Simulation summary

formula & symmetry & case & method & formation energy E$_f$ [eV] \\
\hline
chalcostibite-type copper antimony diselenide & - & neutral $\mathrm{Va_{Se}}$ defect, site 4c at 0.38 0.25 0.6, Se-rich & r2SCAN+rVV10 & 1.93 \\
Y4In2O & P21/m & neutral O vacancy, O-rich & r²SCAN & 6.65 \\
lead zirconate titanate 50/50 & I4mm, tetragonal & neutral $\mathrm{Va_{Zr}}$ defect, Zr-rich & r²SCAN & 12.54 \\
filled skutterudite NdOs$_4$Sb$_{12}$ & - & neutral $\mathrm{Va_{Sb}}$ defect, Sb-rich & r²SCAN & 2.68 \\
cobalt triantimonide & Im-3, cubic & neutral $\mathrm{Va_{Co}}$ defect, Co-rich & r²SCAN & 2.50 \\
ordered Sn$_{0.5}$Ge$_{0.5}$O$_2$ & I4$_1$md, tetragonal & neutral $\mathrm{Va_{O}}$ defect, site 8b at 0 0.19 0.27, O-rich & r²SCAN & 4.32 \\
ordered Ga$_{1.5}$Al$_{0.5}$O$_3$ & R-3, rhombohedral & neutral $\mathrm{Va_{Al}}$ defect, Al-rich & r²SCAN & 12.91 \\
SrAl2As2 & P63/mmc & neutral Sr vacancy, Sr-rich & r²SCAN & 2.51 \\